Calculated properties

Formula	Case	Method	Remark	Excess stress per surface in the direction of the 5.19 Å cell edge (positive values tensile) [N/m]	Surface excess stress per side of the slab, at right angles to the 5.19 Å cell axis (negative if compressive) [N/m]	Magnitude of the excess stress σxy per face (x along the 5.19 Å cell edge) [N/m]
a free-standing (112) film of 8 cation layers cut from tetragonal (P42/nmc) HfO2	indexed on a 3.6 × 3.6 × 5.2 Å cell, at +3% biaxial strain, bare	r²SCAN+rVV10	not checked against measurements; the film left that phase as it relaxed, and what it became depends on the search	-10.48	0.78	0.01
vacuum-separated Hf₀.₅Zr₀.₅O₂ (001) slab containing 6 cation planes and constructed from the non-centrosymmetric orthorhombic structure (space group Pca2_1)	polar axis c, Hf and Zr in alternate planes, at +3% biaxial strain, bare, faces named by its polarization as cut	r²SCAN+rVV10	not checked against measurements; the film left that phase as it relaxed, and what it became depends on the search	-7.57	-3.47	0.06